[HSE] KTaAs2 in I-42d: energy of formation = -0.25 eV/atom
[TASK] Li5CuO4 in C2/m: mean electron mass = 1.33 m_e
[GGA-PBEsol] InGa2NPAs in P1: bulk modulus = 88 GPa
[SevenNet-0 (machine-learned potential)] MgLaSn in P63/mmc: bulk modulus = 46 GPa
[vdW-DF3-opt1] WPtRh in I4mm: volume = 14.8 Å³/atom
[LAK] niobium germanium carbide MAX phase in P63/mmc: density of states within about 0.2 eV of the Fermi level = 0.326 states/eV per atom
[r2SCAN+SOC] L21 MnPd2In, biaxially strained by -0.75% in the (001) plane: calculated band gap = 0.00 eV
[r2SCAN+rVV10] L12 tantalum trialuminide: calculated band gap = 0.00 eV; vs experiment: TaAl3 (I4/mmm): band gap 0 eV (metallic, no gap)
[PBEsol+DMFT] B2 CoTi: largest lasting moment of a d shell in the paramagnet = 0.482 μB, largest instantaneous moment of a d shell = 1.625 μB, mass enhancement of the quasiparticles = 1.686
[MS2] YCu4Ag in F-43m: volume = 14.5 Å³/atom
[MS-B86bl] Sc3As2S in Immm: calculated band gap = 0.00 eV
[r²SCAN] Er2CuAu in Fm-3m: energy of formation = -0.80 eV/atom